First-principles data

| Compound | Case | Theory | Remark | Result |
|---|---|---|---|---|
| amorphous SiO2 with 4.1 OH per nm² | reaction O-H* + O-GaCl2* → (O)2GaCl* + HCl (later ligand exchange; following O-H* + GaCl3 → O-GaCl2* + HCl; the grafted Ga is bonded to one O and one OH of the surface), 1.45 nm² cell | transition-state theory on r2SCAN+rVV10 | this method missed its lab check on barriers; one patch of a glass that a learned potential made; the products lie above the transition state | barrier-crossing rate constant at 100 °C expressed as log10(k/s⁻¹) -5.1; barrier-crossing rate constant at 200 °C expressed as log10(k/s⁻¹) -1.2; barrier-crossing rate constant at 300 °C expressed as log10(k/s⁻¹) 1.3; barrier-crossing rate constant at 400 °C expressed as log10(k/s⁻¹) 3.1 |
| hydroxylated α-Al2O3 (0001) with a bridging OH density of 15.3 nm⁻² | reaction O-H* + P(NMe2)3 → O-P(NMe2)2* + HNMe2 (first ligand exchange), 1.37 nm² surface cell | transition-state theory on r2SCAN+rVV10 | this method missed its lab check on barriers; a lower path may exist | log10 of the first-order rate constant in s⁻¹ for barrier crossing from the adsorbed state at 100 °C -18.1; log10 of the first-order rate constant in s⁻¹ for barrier crossing from the adsorbed state at 200 °C -11.7; log10 of the first-order rate constant in s⁻¹ for barrier crossing from the adsorbed state at 300 °C -7.5; log10 of the first-order rate constant in s⁻¹ for barrier crossing from the adsorbed state at 400 °C -4.6 |